Calculated properties

* ordered Zn0.5Cd0.5Te (R3m), +2.25% biaxial strain parallel to (0001), zero out-of-plane strain: GGA-PBE energy relative to the unstrained structure 7.980 meV per atom, mean in-plane stress (negative in compression) 1.793 GPa
* ReNbP (Pnma): LAK (remark: doubtful: it includes the strain energy of another functional's geometry) formation energy per atom -0.59 eV/atom
* ordered MoS0.5Se1.5 (P-6m2): r²SCAN+D3(BJ) volume per atom 19.8 Å³/atom
* NaFeSe2 (C2221): mBJ largest local spin magnetic moment μ_spin 3.399 μB
* HfBaGe2Cl (Cc), uniaxially strained by -1.2% along [100]: r²SCAN unit-cell parameter a 16.21 Å, b 5.406 Å, c-axis length 6.159 Å, volumetric mass density 6.258 g cm⁻³, mean NN distance 2.703 Å, min. Cl–1NN distance 2.618 Å
* SnAgNi2 (Fm-3m): MS2 DOS within ~0.2 eV of E_F 0.526 states/eV per atom, Fermi-surface average of v_F 6.666 10⁵ m/s
* ordered Sn0.5Si0.25Ge0.25Se2, isolated sheet, ε_biax = +2.4% in plane: GGA-PBE conduction band minimum below the vacuum level 5.74 eV
* Cu2Li4GeSb (P-4m2), +3.6% (100) biaxial strain: LAK DOS within ~0.2 eV of E_F 0.204 states/eV per atom